Calculated properties

triclinic Tl2Zn(H2P2O7)2·2H2O (space group P-1, #2) by r2SCAN shifted to the HSE06 gap + spin-orbit coupling → refractive index in the long-wavelength limit 1.65, optical permittivity ε_opt 2.72, n(589 nm) 1.67, Δn(λ → ∞) 0.032, 589 nm birefringence 0.032, Abbe number V_d 48
monoclinic C8H7NO3S (space group P21/m, #11) by r2SCAN+rVV10 shifted to the HSE06 gap → refractive index in the long-wavelength limit 1.76, optical permittivity ε_opt 3.09, n(589 nm) 1.80, Δn(λ → ∞) 0.324, 589 nm birefringence 0.364, Abbe number V_d 24
monoclinic PbHF3 (space group P21/m, #11) by r2SCAN shifted to the HSE06 gap → refractive index in the long-wavelength limit 1.73, optical permittivity ε_opt 3.01, n(589 nm) 1.76, Δn(λ → ∞) 0.057, 589 nm birefringence 0.059, Abbe number V_d 43
TiO2-II (space group Pbcn) by r2SCAN shifted to the HSE06 gap → refractive index in the long-wavelength limit 2.41, optical permittivity ε_opt 5.81, n(589 nm) 2.51, Δn(λ → ∞) 0.171, 589 nm birefringence 0.204, Abbe number V_d 19; vs expt.: TiO2 (anatase, I41/amd): refractive index = 2.6 (at 589 nm, natural mineral); TiO2 (rutile, P42/mnm): electronic permittivity = 7.37 (weighted mean over directions), size of the birefringence = 0.287 (visible)